Simulation summary

A (0001) slab of rhombohedral MgHfO3 [R-3, No. 148] was studied in learned potential, on a structure that it relaxed and DFT didn't, where its fluorine adsorption energy predicted by a machine-learning interatomic potential on a structure optimised by the potential rather than by DFT equals 2.17 eV.